When oxygen-vacancy–sulfur complex near the amorphous SiO2/amorphous InGaZnO4 interface (model no. 2) (1.3 Å into the a-InGaZnO4 from interface 2) is calculated with HSE06 (remark: one site in one model; a metastable level; includes a wider rearrangement of the stack; its depth differs with its charge; this method missed its lab check), the transition level above valence band of amorphous InGaZnO4 (+3/+2) is 1.14 eV.

When O vacancy with added S near the amorphous Al2O3/amorphous InGaZnO4 interface (2.0 Å into the a-Al2O3 from interface 1) is calculated with HSE06 (remark: one site in one model; one charge is only metastable; this method missed its lab check), the transition level above valence band of amorphous InGaZnO4 (+2/+1) is 3.10 eV.